TaSiC2 (P3m1), +2.4% biaxial strain in the (0001) plane, other dimensions held by PET-OMat-S (machine-learned potential) → E(ε) − E(0) 17.72 meV atom⁻¹, ⟨σ∥⟩ (tension positive) 9.217 GPa
Cu2Al3 (P-3m1), under biaxial strain of +1.6% in the (0001) plane by PET-OMat-S (machine-learned potential) → min. optical phonon freq. at Γ (imag. as negative) 102.6 cm^-1
Sr2TiRuO6 (P4/mmm), +3.6% biaxial strain in the (100) plane, other dimensions held by DFT-PBEsol (remark: doubtful) → E(ε) − E(0) 35.41 meV atom⁻¹, ⟨σ∥⟩ (tension positive) 12.68 GPa
La2MnHfO6 (P4/mmm) by MACE-MPA-0 (machine-learned potential) (remark: without LO-TO splitting) → highest Γ-point phonon frequency 660 cm^-1
RhPt (R-3m) by RPBE → calculated band gap 0.00 eV
hexagonal close-packed Ni by rSCAN → near-Fermi-level density of states (DOS, window half-width ≈ 0.2 eV) 1.920 states/eV per atom, spin polarization near the Fermi level -85.65 %, largest on-site spin moment 0.794 μ_B; vs lab value: Ni (fcc, Fm-3m): ordered moment 0.6 μB (for Ni, 0 K, neutron diffraction)
Ga2AlP3 (C222) by DFT-PBE → E_f -0.49 eV/atom
ordered Sn1.5Ge0.5C (P3m1) by PET-OMAD-S (machine-learned potential) → C44 38.24 GPa
SnGe4STe4 (R3m) by rev-vdW-DF2 → E_f -0.19 eV/atom
KAsO2 (R-3m) by SevenNet-0 (machine-learned potential) → C44 33.03 GPa, Poisson's ratio (Voigt–Reuss–Hill average) 0.298, polycrystalline longitudinal sound velocity 5.939 km/s, speed of sound (shear waves, polycrystal) 3.184 km/s, Debye temperature from elastic wave velocities 434.9 K
HfNbO4 (R-3m), +2.4% [0001] uniaxial strain by DFT-r2SCAN → ⟨ε⊥⟩ -0.901 %
Ca3ZnF8 (Cmmm) by DFT-PBE (remark: doubtful: it includes the strain energy of another functional's geometry) → E_f -3.56 eV/atom
NbTaC2 (P4/mmm) by DFT-PBE → C13 129.4 GPa, C33 684.2 GPa, C44 172.2 GPa, Poisson's ratio (Voigt–Reuss–Hill average) 0.222, polycrystalline longitudinal sound velocity 7.381 km/s, speed of sound (shear waves, polycrystal) 4.415 km/s
CoPd (R-3m) by PET-OMat-S (machine-learned potential) → volume 13.4 Å³ per atom
BaPbHf2O6 (P4/mmm) by DFT-PBEsol (remark: doubtful) → effective mass of electrons 0.81 mₑ
Ge5Si9 (R3m), under biaxial strain of -1.5% in the (10-10) plane by MACE-MPA-0 (machine-learned potential) → E(ε) − E(0) 4.980 meV atom⁻¹, ⟨σ∥⟩ (tension positive) -2.529 GPa
MgCdGe2O6 (Pmn21), fixed MgCdSn2O6 cell by DFT-PBE → harmonic mean of the directional hole effective masses 1.816 mₑ
ZrWN2 (P-3m1) by MS2 → near-Fermi-level density of states (DOS, window half-width ≈ 0.2 eV) 0.267 states/eV per atom, average electron speed at the Fermi level 4.001 10⁵ m/s
CrSi2 (P6422), +1.2% uniaxial strain along [0001] by DFT-r2SCAN → min. optical phonon freq. at Γ (imag. as negative) 208.9 cm^-1
In3PAsSb (Cm), under biaxial strain of +1.5% in the (001) plane by DFT-PBE → E(ε) − E(0) 3.323 meV atom⁻¹, ⟨σ∥⟩ (tension positive) 1.149 GPa
CaF2-type CoSi2 by DFT-PBEsol → E_f -0.58 eV/atom; vs lab value: formation enthalpy -23.6 kcal/mol (CaF2 type, 298 K)
ordered Ge0.5Si0.5O2 (P-421m), under biaxial strain of -1% in the (001) plane by rigid-ion Morse (force field) → volume 8.8 Å³ per atom
NbVS5 (Pmn21) by DFT-PBE → volume 30.8 Å³ per atom
In2O (Pn-3m) by DFT (LDA) → density 6.633 g/cm^3, average distance from each atom to its closest neighbor 2.153 Å, a-axis length 4.973 Å, mean bond length between the In site and its 2 nearest neighbours 2.153 Å; vs lab value: In2O (phase not stated): density 6.99 g/cm³